Calculated properties

| Crystal | Space group | Method | Remark | Result |
|---|---|---|---|---|
| bilayer with WSSe on top of PtSe₂ | - | r2SCAN+rVV10 with HSE06 band edges | - | barrier height for electrons going from the bottom layer to the top layer 0.725 eV |
| AgAlO₂ (101̄0) (P6₃/mmc)/AgAlTe₂ (110) (I4̄2d) | - | r2SCAN+rVV10 with HSE06 band edges | - | barrier height for holes going from the film to the substrate -1.68 eV; barrier height for electrons going from the substrate to the film -0.766 eV |
| R-3m KLaO2(10-14) on F-43m GaP(110) | - | r2SCAN+rVV10 with HSE06 band edges | - | barrier height for holes going from the film to the substrate -0.938 eV; barrier height for electrons going from the substrate to the film 1.98 eV |
| SnSe₂ (0001) (P3̄m1)/Bi₂Te₃ (0001) (R3̄m) | - | r2SCAN+rVV10 with HSE06 band edges | - | barrier height for holes going from the film to the substrate -0.830 eV; barrier height for electrons going from the substrate to the film 0.177 eV |
| SrF₂ (110) (Fm3̄m) on CuGaSe₂ (110) (I4̄2d) | - | r2SCAN+rVV10 | - | interface separation energy 0.649 J m-2; shortest distance across the interface 1.90 angstrom; interfacial dipole -2.14 eV |
| PdHf₃O₈ | P2 | HSE06 | - | calculated VBM–CBM gap 2.71 eV |
| Sr₃Ti₂O₇ (001) (I4/mmm) on Cs₂HgO₂ (001) (I4/mmm) | - | r2SCAN+rVV10 | - | interface separation energy 0.314 J m-2; shortest distance across the interface 2.63 angstrom; interfacial dipole 0.924 eV |
| Ca₄PbTi₃O₁₂ | P1̄ | r2SCAN | - | density 4.97 g/cm3; E_hull (compound itself excluded from the hull) 32 meV atom⁻¹; cohesive energy 6.01 eV atom⁻¹ |
| IrO₂ (110) (P4₂/mnm) on NiSi (111) (Pnma) | - | r2SCAN+rVV10 | - | interface separation energy 3.05 J m-2; shortest distance across the interface 1.64 angstrom; interfacial contact potential 1.18 eV |
| Li₂ZrF₆ (101̄1) (P3̄1m) on BiVO₄ (111̄) (C2/c), coincidence cell 2 | - | r2SCAN+rVV10 | - | interface separation energy 0.605 J m-2; shortest distance across the interface 2.17 angstrom; interfacial dipole 2.09 eV |
| Ca-terminated CaSnO₃ (010)/Fe (110) interface | - | r2SCAN+rVV10 | this method failed a lab check: a work of adhesion's change between two substrates | work of interfacial separation per unit area 1.42 J m-2; work of adhesion (limited to the metal's work of cohesion) 1.42 J m-2; contact angle (CA) 120 ° |
| Pt (110) (Fm3̄m) on SrTiO₃ (110) (Pm3̄m), coincidence cell 2 | - | r2SCAN+rVV10 | - | shortest distance across the interface 1.98 angstrom; interfacial dipole 0.770 eV |
| Ir₂Si (010) (Pnma) on ZnS (110) (F4̄3m) | - | r2SCAN+rVV10 | - | shortest distance across the interface 2.36 angstrom; interfacial dipole 0.0333 eV |
| P63/mmc Lu(10-10) on F-43m ZnS(100) | - | r2SCAN+rVV10 | this method failed a lab check: work of separation | interface separation energy 2.82 J m-2 |
| PbTiO₃ (100) (P4mm)/CsPbCl₃ (100) (Pm3̄m) | - | r2SCAN+rVV10 with HSE06 band edges | - | barrier height for holes going from the film to the substrate -1.49 eV; barrier height for electrons going from the substrate to the film -0.189 eV |
| Au (100) (Fm3̄m) on HfSiO₄ (110) (I4₁/amd) | - | r2SCAN+rVV10 | - | shortest distance across the interface 2.49 angstrom; interfacial dipole 0.588 eV |